rev-vdW-DF2//r2SCAN+rVV10 gives the reaction Ru(tmm)(CO)3 → Ru(tmm)(CO)2* + CO (Ru(tmm)(CO)3 = tricarbonyl(trimethylenemethane)ruthenium) on hydroxylated monoclinic HfO2(-111), with 2.3 terminal OH and 2.3 bridging OH per nm² (1.31 nm² cell) (remark: r2SCAN+rVV10 missed its lab check on barriers) an activation barrier (from the adsorbed state) of 1.47 eV and a transition-state energy (relative to the separated reactants) of 0.81 eV.
RPBE//r2SCAN+rVV10 gives the reaction Ru(acac)2(CO)2 → Ru(acac)(CO)2* + acac* (Ru(acac)2(CO)2 = bis(acetylacetonato)dicarbonylruthenium) on bare Cu(111) (1.48 nm² cell) (remark: r2SCAN+rVV10 missed its lab check on barriers; a higher saddle may lie on the way) a transition-state energy (relative to the separated reactants) of 1.85 eV.
transition-state theory on rev-vdW-DF2//r2SCAN+rVV10 gives the reaction Ru(EtCp)2 → C14H17Ru* + H* (by C-H scission; Ru(EtCp)2 = bis(ethylcyclopentadienyl)ruthenium) at a full inhibitor layer of (dimethylamino)trimethylsilane (bound by SiMe3(NMe2) → SiC5H14N* + ½ H2; 2.2 per nm²) on clean (10-10) surface of ruthenium (0.92 nm² supercell, gas pressure 10 Pa) (remark: not checked against measurements; assumes that the H is carried off; its electronic state is in doubt; r2SCAN+rVV10's magnetism here may be an artefact; with estimated vibrations) a log10 of the net rate per site in s⁻¹, ignoring competing reactions (150 °C) of 3.2, a log10 of the net rate per site in s⁻¹, ignoring competing reactions (250 °C) of 2.5 and a log10 of the net rate per site in s⁻¹, ignoring competing reactions (350 °C) of 2.0.
transition-state theory on optB88-vdW//r2SCAN+rVV10 gives the reaction [C2H5O]* + Ru(tmm)(CO)3 → [C2H5O]Ru(tmm)(CO)2* + CO (Ru(tmm)(CO)3 = tricarbonyl(trimethylenemethane)ruthenium) at a full inhibitor layer of ethanol (bound by EtOH → C2H5O* + ½ H2; 5.9 per nm²), less one molecule per cell, on clean (110) surface of molybdenum (1.54 nm² supercell, gas pressure 10 Pa) (remark: not checked against measurements; a lower path may exist; from a constrained structure, not a true saddle; the reference layer relaxed to a lower form; the top may be a constrained point on the way into the layer; with estimated vibrations) a log10 of the net rate per site in s⁻¹, ignoring competing reactions (150 °C) of -6.8, a log10 of the net rate per site in s⁻¹, ignoring competing reactions (250 °C) of -6.0 and a log10 of the net rate per site in s⁻¹, ignoring competing reactions (350 °C) of -5.5.
transition-state theory on r2SCAN+rVV10 gives tricarbonyl(trimethylenemethane)ruthenium adsorbed on a full inhibitor layer of imidazole (bound by imidazole → C3H3N2* + ½ H2; 3.9 per nm²), less one molecule per cell, on pristine TiN(100) (lateral cell area: 1.78 nm²) (remark: not checked against measurements; with estimated vibrations) a Arrhenius activation energy of molecular desorption (250 °C) of 1.30 eV, a log10 of the prefactor of molecular desorption in s⁻¹ (250 °C) of 19.3, a log10 of the rate constant of molecular desorption in s⁻¹ (150 °C) of 3.8, a log10 of the rate constant of molecular desorption in s⁻¹ (250 °C) of 6.8 and a log10 of the rate constant of molecular desorption in s⁻¹ (350 °C) of 8.8.
optB88-vdW//r2SCAN+rVV10 predicts that the reaction Mo(NMe2)4 → Mo(NMe2)3* + NMe2* (Mo(NMe2)4 = tetrakis(dimethylamido)molybdenum) at a full inhibitor layer of butanethiol (bound by BuSH → C4H9S* + ½ H2; 6.1 per nm²), less one molecule per cell, on clean (110) surface of tungsten (lateral cell area: 1.48 nm²) (remark: not checked against measurements; from a constrained structure, not a true saddle; its electronic state is in doubt; the reference layer relaxed to a lower form) has a transition-state energy (relative to the separated reactants) of 6.12 eV, an activation barrier (from the adsorbed state) of 6.92 eV and a shift of the transition-state energy by the inhibitor (inhibited less uninhibited surface, each at its best site) of 10.29 eV.
transition-state theory on optB88-vdW//r2SCAN+rVV10 predicts that the reaction O-H* + Ru(PhEt)(Et-chd) → O-Ru(PhEt)(Et-chd·H)* (Ru(PhEt)(Et-chd) = (1-ethyl-1,4-cyclohexadiene)(ethylbenzene)ruthenium) on SiO2(101) (α-cristobalite, 4.9 single SiOH/nm²) (1.63 nm² supercell, gas pressure 10 Pa) (remark: r2SCAN+rVV10 missed its lab check on sticking probabilities; a lower path may exist) has a Arrhenius activation energy of the reaction from the adsorbed state (250 °C) of 0.89 eV, a log10 of the rate constant of the reaction from the adsorbed state in s⁻¹ (250 °C) of 3.9, a log10 of the reverse rate constant in s⁻¹ (250 °C) of 8.7 and a log10 of the forward rate per site in s⁻¹, ignoring the reverse reaction (250 °C) of -0.8.
r2SCAN+rVV10 predicts that an inhibitor layer of ethanol (bound by EtOH + OH* → C2H5O* + H2O) on wurtzite CoO(0001) with 5.7 bridging OH per nm² (a model of cobalt's native oxide) (1.40 nm² cell) (remark: this method missed its lab check on layers' densities and losses) has a reaction energy per added molecule (from 0 to 0.7 per nm²) of -0.13 eV.